DFT results

[r2SCAN on r2SCAN+rVV10 geometries] clean (0001) surface of β-Si₃N₄, Cl atom (bonded to Si; Cl-Si 2.09 Å; one of 2 alike) of intact adsorbed Si2Cl6, adsorbate coverage of 0.67 per nm² (remark: the surface is metastable, as it has a lower form; partly dissociated, with a bond stretched by over 18%; at best metastable, as a reacted form is lower): Bader charge on Cl in the ground state = -0.73 e, Bader charge of Cl with the core hole (hole charge included) = 0.01 e, gain in QTAIM electron population of the adsorbate due to the core hole (exaggerates the charge transfer) = 0.19, CLS_max − CLS_min for Cl 2p3/2 over like atoms (initial state) = 0.22 eV
[r2SCAN on r2SCAN+rVV10 geometries] bare monoclinic HfO2(001), Cl atom (in Cl3Si; bonded to Si, and to Hf of the surface) of reacted SiCl4 (split into Cl3Si (on Hf and O) and Cl (on Hf)), coverage 0.95 per nm² (remark: the surface is metastable, as it has a lower form; includes a rearrangement of the slab; other products may be lower): Bader charge on Cl in the ground state = -0.72 e, Bader charge of Cl with the core hole (hole charge included) = 0.01 e, gain in QTAIM electron population of the adsorbate due to the core hole (exaggerates the charge transfer) = 0.16